Simulation summary

transition-state theory on r2SCAN+rVV10 gives the reaction [C2H5S]* + Ru(tmm)(CO)3 → [C2H5S]Ru(tmm)(CO)2* + CO (Ru(tmm)(CO)3 = tricarbonyl(trimethylenemethane)ruthenium) at a full inhibitor layer of ethanethiol (bound by EtSH → C2H5S* + ½ H2; 5.0 per nm²), less one molecule per cell, on bare TiN(100) slab (in-plane cell area 1.78 nm², pressure of the gas 10 Pa) (remark: not checked against measurements; an unconfirmed saddle; the separated products may be too high; with estimated vibrations) a log10 of the net rate per site in s⁻¹, ignoring competing reactions (150 °C) of -10.9, a log10 of the net rate per site in s⁻¹, ignoring competing reactions (250 °C) of -9.2 and a log10 of the net rate per site in s⁻¹, ignoring competing reactions (350 °C) of -8.1.
transition-state theory on r2SCAN+rVV10 predicts that the reaction MeSH → CH3S* + H* (by C-H scission; MeSH = methanethiol) on bare W(110) (1.13 nm² cell, gas at 10 Pa) (remark: this method missed its lab check on sticking probabilities; assumes that the H is carried off; with estimated vibrations) has a log10 of the net rate per site in s⁻¹, ignoring competing reactions (150 °C) of 4.5, a log10 of the net rate per site in s⁻¹, ignoring competing reactions (250 °C) of 4.5, a log10 of the net rate per site in s⁻¹, ignoring competing reactions (350 °C) of 4.5 and a log10 of the net rate per site in s⁻¹, ignoring competing reactions (450 °C) of 4.5.
transition-state theory on r2SCAN+rVV10 predicts that the reaction MoOCl4 → MoOCl3* + Cl* at a full inhibitor layer of trimethoxy(propyl)silane (bound by Si(nPr)(OMe)3 → SiC5H13O2* + CH2O* + ½ H2; 2.0 per nm²), less one molecule per cell, on pristine Mo(110) (in-plane cell area 1.54 nm², pressure of the gas 10 Pa) (remark: not checked against measurements; an upper limit; with estimated vibrations) has a log10 of the net rate per site in s⁻¹, ignoring competing reactions (250 °C) of 4.2, a log10 of the net rate per site in s⁻¹, ignoring competing reactions (400 °C) of 4.1 and a log10 of the net rate per site in s⁻¹, ignoring competing reactions (550 °C) of 4.1.
transition-state theory on optB88-vdW//r2SCAN+rVV10 predicts that the reaction O-[C4H12NSi]* + Mo(NtBu)2(NMe2)2 → O-Mo(NtBu)2(NMe2)* + [C4H12NSi]NMe2 (Mo(NtBu)2(NMe2)2 = bis(tert-butylimido)bis(dimethylamido)molybdenum) at a full inhibitor layer of bis(dimethylamino)dimethylsilane (bound by SiMe2(NMe2)2 + H* → SiC4H12N* + C2H7N; 1.8 per nm²) on amorphous Al2O3 film surface with an areal OH density of 7.2/nm² (in-plane cell area 1.11 nm², pressure of the gas 10 Pa) (remark: not checked against measurements; a higher saddle may lie on the way; an unconfirmed saddle; crowded by its periodic images; one patch of a glass that a learned potential made; the separated products may be too high; the slab has a lower form; with estimated vibrations) has a log10 of the net rate per site in s⁻¹, ignoring competing reactions (150 °C) of -35.6, a log10 of the net rate per site in s⁻¹, ignoring competing reactions (250 °C) of -30.0 and a log10 of the net rate per site in s⁻¹, ignoring competing reactions (350 °C) of -26.2.